DFT results

HSE06 hybrid DFT predicts that trigonal Cd₂Zn₄S₃Se₃ [P3m1] (-0.5% biaxial strain in the (10-10) plane) has a calculated band gap of 1.73 eV.